Calculated properties

Formula, System, Functional, Remark, Result
a-SiO₂ (4.1 OH/nm²), "reaction O-H* + Mo(PhEt)2 → O-Mo(PhEt)(PhEt·H)* (Mo(PhEt)2 = bis(ethylbenzene)molybdenum) at a full inhibitor layer of acetic acid (bound by AcOH + OH* → C2H3O2* + H2O; 3.4 per nm²), less one molecule per cell,, 1.45 nm² cell", optB88-vdW//r2SCAN+rVV10, not checked against measurements; an unconfirmed saddle; one patch of a glass that a learned potential made; the slab has a lower form, "saddle-point energy relative to the isolated reactants 0.90 eV; increase in TS energy caused by the inhibitor, relative to the uninhibited surface, each at its best site 1.40 eV"
amorphous Si₃N₄ with surface densities of 4.3 NH₂ and 4.3 NH per nm², "reaction N-H* + Hf(MeCp)2Me(OMe) → N-Hf(MeCp)2(OMe)* + CH4 (Hf(MeCp)2Me(OMe) = methoxo(methyl)bis(methylcyclopentadienyl)hafnium) at a full inhibitor layer of acetic acid (bound by AcOH + NH2* → C2H3O2* + NH3; 4.3 per nm²), less one molecule per cell,, 1.16 nm² cell", r2SCAN+rVV10, not checked against measurements; a spectator ligand has slipped on or left its metal; its edge-sharing tetrahedra may be unusually reactive; one patch of a glass that a learned potential made; the slab has a lower form, "saddle-point energy relative to the isolated reactants 1.04 eV; ΔE‡ (from the adsorbed state) 2.11 eV; increase in TS energy caused by the inhibitor, relative to the uninhibited surface, each at its best site 1.02 eV; ΔE_rxn (separated reactants → adsorbed products) -1.00 eV; reaction energy from the separated reactants to the separated products -1.00 eV"
amorphous Al2O3 with 7.2 OH per nm², "reaction O-H* + MoO2Cl2 → O-MoO2Cl* + HCl at a full inhibitor layer of phenol (bound by phenol + OH* → C6H5O* + H2O; 3.6 per nm²), 1.11 nm² cell", rev-vdW-DF2//r2SCAN+rVV10, not checked against measurements; an unconfirmed saddle; one patch of a glass that a learned potential made; the slab has a lower form, saddle-point energy relative to the isolated reactants 0.50 eV; ΔE‡ (from the adsorbed state) 0.94 eV
clean (110) facet of W, "reaction [CH2O]* + Hf(NEtMe)4 → NEtMe* + [CH2O]Hf(NEtMe)3* (Hf(NEtMe)4 = tetrakis(ethylmethylamido)hafnium) at a full inhibitor layer of trimethoxy(propyl)silane (bound by Si(nPr)(OMe)3 → SiC5H13O2* + CH2O* + ½ H2; 2.0 per nm²), 1.48 nm² cell", rev-vdW-DF2//r2SCAN+rVV10, not checked against measurements; other bonds change too, saddle-point energy relative to the isolated reactants 1.66 eV; ΔE‡ (from the adsorbed state) 2.52 eV; ΔE_rxn (separated reactants → adsorbed products) 0.48 eV
clean (0001) facet of Ru, "reaction Ru(PhEt)(Et-chd) → Ru(PhEt)* + Et-chd* (Ru(PhEt)(Et-chd) = (1-ethyl-1,4-cyclohexadiene)(ethylbenzene)ruthenium) at a full inhibitor layer of butanal (bound by butanal → C4H7O* + ½ H2; 3.8 per nm²), 1.57 nm² cell", optB88-vdW//r2SCAN+rVV10, "not checked against measurements; a surface atom is drawn up, over an unknown barrier; from a constrained structure, not a true saddle; its electronic state is in doubt; the inhibitors move aside, over an unknown barrier", "saddle-point energy relative to the isolated reactants 4.36 eV; ΔE‡ (from the adsorbed state) 5.45 eV; increase in TS energy caused by the inhibitor, relative to the uninhibited surface, each at its best site 6.18 eV"
amorphous HfO2 with 6.7 OH per nm², "reaction O-H* + Hf(NEtMe)4 → O-Hf(NEtMe)3* + HNEtMe (Hf(NEtMe)4 = tetrakis(ethylmethylamido)hafnium) at a full inhibitor layer of butylphosphonic acid (bound by BuPO3H2 + OH* → PC4H10O3* + H2O; 3.3 per nm²), 1.19 nm² cell", HSE06-D3(BJ)//r2SCAN+rVV10, "not checked against measurements; a structure isn't fully relaxed; from a constrained structure, not a true saddle; one patch of a glass that a learned potential made; other bonds change too", "saddle-point energy relative to the isolated reactants 3.81 eV; ΔE‡ (from the adsorbed state) 4.63 eV; increase in TS energy caused by the inhibitor, relative to the uninhibited surface, each at its best site 6.00 eV"
bare Cu(111), "reaction [C2H3O2]* + HfCl4 → Cl* + [C2H3O2]HfCl3* at a full inhibitor layer of acetic acid (bound by AcOH → C2H3O2* + ½ H2; 6.7 per nm²), 1.48 nm² cell", r2SCAN+rVV10, not checked against measurements, saddle-point energy relative to the isolated reactants -0.56 eV; ΔE‡ (from the adsorbed state) 0.49 eV; ΔE_rxn (separated reactants → adsorbed products) -1.38 eV
bare TiN(100), "reaction RuCp2 → C10H9Ru* + H* (by C-H scission, with the H going to the surface's N; RuCp2 = bis(cyclopentadienyl)ruthenium) at a full inhibitor layer of butanethiol (bound by BuSH → C4H9S* + ½ H2; 5.6 per nm²), less one molecule per cell,, 1.78 nm² cell", optB88-vdW//r2SCAN+rVV10, not checked against measurements; a higher saddle may lie on the way; an unconfirmed saddle; other bonds change too; the reference layer relaxed to a lower form, "saddle-point energy relative to the isolated reactants 3.23 eV; ΔE‡ (from the adsorbed state) 3.90 eV; increase in TS energy caused by the inhibitor, relative to the uninhibited surface, each at its best site 2.92 eV"